First-principles data

compound & space group & system & theory & result \\
\hline
(100)-oriented FrLiZnPo2 surface & No. 119 & 4.6 Å thick film & HSE06 & mean distance to the nearest neighbour 2.934 Å; distance between the film's outermost nuclei 5.847 Å; shortest distance between two atoms 2.635 Å \\
(11-20)-oriented PdGaO2 surface & No. 166 & 13.2 Å thick film & r2SCAN & mean distance to the nearest neighbour 1.951 Å; distance between the film's outermost nuclei 11.80 Å; shortest distance between two atoms 1.829 Å \\
(100)-oriented MgLaRhSi2 surface & No. 119 & 10.3 Å thick film & r2SCAN & mean distance to the nearest neighbour 2.591 Å; distance between the film's outermost nuclei 8.581 Å; shortest distance between two atoms 2.377 Å \\
Ti2VSn & P4/mmm & (110) surface, 9.3 Å film & PBEsol & mean distance to the nearest neighbour 2.655 Å; distance between the film's outermost nuclei 7.712 Å; shortest distance between two atoms 2.518 Å \\
(110)-oriented NbIrCuAl surface & No. 216 & 4.3 Å thick film & r2SCAN & mean distance to the nearest neighbour 2.517 Å; distance between the film's outermost nuclei 2.313 Å; shortest distance between two atoms 2.487 Å \\
(010)-oriented InAlTe3 surface & No. 14 & 12.2 Å thick film & r2SCAN & mean distance to the nearest neighbour 2.637 Å; distance between the film's outermost nuclei 11.52 Å; shortest distance between two atoms 2.519 Å \\
(100)-oriented CaNi4Sb2 surface & No. 140 & 7.6 Å thick film & r2SCAN & mean distance to the nearest neighbour 2.558 Å; distance between the film's outermost nuclei 6.345 Å; shortest distance between two atoms 2.425 Å \\
TiPtSe4 & No. 12 & sheet, 1 ML & HSE06+D3 & mean distance to the nearest neighbour 2.464 Å; height between the outermost atoms 3.307 Å; lattice constant a 3.591 Å; lattice constant b 5.965 Å \\